Computed values

Formula & Symmetry & System & Theory & Remark & Result \\
\hline
tetragonal NaCa$_2$Ga$_2$N$_2$F & I4/mmm, No. 139 & spin-orbit: if heavy & phonons alone in r2SCAN, at 300 K & - & phonon contribution to the electrical resistivity at 300 K at the r2SCAN level, with any spin-orbit coupling (SOC) correction included 16.68 micro-ohm cm; electronic mean free path ℓ at T = 300 K from r²SCAN, with any spin–orbit coupling correction included 20.2 nm \\
Na2HgCd3Te5 & P-1 & - & DFT-r2SCAN & - & bulk modulus 13 GPa \\
rhombohedral KNaTaWO$_6$ & R3m, No. 160 & - & DFT-r2SCAN & - & bulk modulus 219 GPa \\
PbHg3Ti4O12 & Im-3 & - & DFT-r2SCAN & - & electronic part of the relative permittivity at the r²SCAN level 7.77 \\
olivine-type Mg$_2$SnSe$_4$ & - & - & r2SCAN+rVV10 & - & E$_f$ -1.0 eV per atom \\
orthorhombic LiAlSiS$_4$ & Pnma, No. 62 & - & DFT-r2SCAN & - & atomic volume 18 Å3/atom \\
trigonal Cu$_5$Te$_4$ & P$\bar{3}$m1, No. 164 & - & DFT-r2SCAN & - & theoretical E$_g$ 0.0 eV \\
CsLu4Ga3Hf2O15 & P3 & - & r2SCANh & without LO-TO splitting & highest phonon wavenumber at q = 0 (without LO–TO splitting) 691 1/cm \\
rhombohedral Y$_4$Ni$_3$ZrO$_{14}$ & R$\bar{3}$m, No. 166 & (10$\bar{1}$1)-oriented surface, nonmagnetic calculation & r2SCAN+U & may be polar & E$_{surf}$ 1.5 J m-2 \\
NaFe2PtO4 & P-3m1 & - & r2SCAN+U & - & maximum local magnetic moment 3.98 μB; magnetization 0.00 T; Fermi-level spin polarization magnitude 0.00 %; energy by which FM order is favored over the best competing order -12 meV per magnetic atom \\
cubic LiCuSb & F$\bar{4}$3m, No. 216 & (110)-oriented surface & DFT-PBEsol & - & E$_{surf}$ 0.9 J m-2 \\
orthorhombic WMoO$_4$ & Cmmm, No. 65 & - & r2SCAN+U & - & bulk modulus 233 GPa \\